Computed values

Li2Mg2TlGaO6 (C2), +0.75% biaxial strain in the (001) plane by DFT-PBEsol → static dielectric constant 21.8
Cs<sub>2</sub>PdF<sub>6</sub> (P-3m1), at 20 GPa by DFT-r2SCAN → static dielectric constant 4.7
Ca<sub>4</sub>PCl<sub>5</sub> (C2/m), -1% uniaxial strain along [100] by DFT-r2SCAN → static dielectric constant 7.0
BaSi<sub>6</sub>N<sub>8</sub>O (Imm2), at 3 GPa by DFT-PBEsol → static dielectric constant 13.7
Mg<sub>2</sub>Pb<sub>3</sub>S<sub>3</sub>Se<sub>2</sub> (R-3m) by DFT-PBEsol (remark: doubtful) → static dielectric constant 50.0
K<sub>3</sub>Sc<sub>3</sub>Se<sub>2</sub>STe<sub>3</sub> (Cm), -0.8% uniaxial strain along [100] by DFT-r2SCAN → static dielectric constant 14.3
CaRuCdH<sub>6</sub> (Cm), on the lattice of BaRuCdH6 by DFT-r2SCAN → static dielectric constant 17.3
BeCd<sub>2</sub>ZnTe<sub>4</sub> (R3m) by DFT-r2SCAN → static dielectric constant 10.5
AgCuAl<sub>2</sub>O<sub>4</sub> (P-6m2), -3.6% biaxial strain in the (0001) plane by LDA+U → static dielectric constant 10.0
TiSi3C4 (Pmm2), +0.5% biaxial strain in the (001) plane by r2SCAN+D3(BJ)-ATM → static dielectric constant 13.8
Mg<sub>3</sub>Zn<sub>3</sub>S<sub>2</sub>Te<sub>3</sub>Se (Cm), -2% uniaxial strain along [010] by DFT-r2SCAN → static dielectric constant 8.6
LaSeO<sub>3</sub>F (P-1) by DFT-r2SCAN → static dielectric constant 8.7
K<sub>2</sub>PtO<sub>2</sub> (Cmc2<sub>1</sub>) by DFT-PBEsol → static dielectric constant 8.8
K<sub>2</sub>LiScI<sub>2</sub>Br<sub>4</sub> (I4/m), -1.5% biaxial strain in the (110) plane by DFT-PBEsol → static dielectric constant 11.8
ordered Sr<sub>0.5</sub>Ca<sub>0.5</sub>Br<sub>2</sub> (Cmmm) by DFT-PBEsol → static dielectric constant 7.7
Mg4Te3Se (Pmm2) by DFT-PBEsol → static dielectric constant 7.9